Calculated properties

When a cadmium-for-silicon substitution (Cd_Si) in zincblende Si0.5Ge0.5 (F-43m) (an ordered alloy, charge 0, spin 1, about C3v symmetry, nucleus: Cd with 4 Ge at 2.50 to 2.60 Å, part of the defect, 2.6 Å from the atom with the most spin) is calculated with r2SCAN on HSE06 geometries (remark: the ground state is unsure; probably depends on the cell's size; the isotropic part lacks core polarization), the isotropic part of the hyperfine interaction with cadmium-111 is 105 MHz and the b(¹¹¹Cd) [A∥ = a + 2b] is 24.8 MHz.
When Cd on Ga's site next to In on Ga's site in wurtzite GaN (P63mc) (charge +1, spin 1, about C1 symmetry, nucleus: Cd with 4 N at 2.11 to 2.20 Å, part of the defect, 2.19 Å from the atom with the most spin) is calculated with DD-PBE0 on HSE06 geometries (remark: the isotropic part lacks core polarization), the isotropic part of the hyperfine interaction with cadmium-111 is 356 MHz and the b(¹¹¹Cd) [A∥ = a + 2b] is 18.0 MHz.
When a cadmium-for-germanium substitution (Cd_Ge) in argutite (germanium dioxide) (charge 0, spin 1, about D2h symmetry, nucleus: Cd with 6 O at 2.04 to 2.06 Å, part of the defect and with the most spin) is calculated with HSE06 (remark: the isotropic part lacks core polarization), the isotropic part of the hyperfine interaction with cadmium-111 is 429 MHz and the b(¹¹¹Cd) [A∥ = a + 2b] is 10.5 MHz.